Computed values

## Ba2AgBiO6 [Fm-3m]
r²SCAN results
average Ag Bader charge: 1.30 e
average Ba Bader charge: 1.61 e
average Bi Bader charge: 2.46 e
average O Bader charge: -1.16 e

## HfTaAl2 [P4/mmm]
r²SCAN results
unscreened free-electron (Drude) plasma energy: 6.06 eV
lowest plasmon energy: 17.97 eV
Q_LSP (−ε′/ε″) at 633 nm: 0.25
α_s (opaque sample): 39 %
visible light transmittance of a 10 nm film: 29 %
spectral width of the hyperbolic regime: 0.00 eV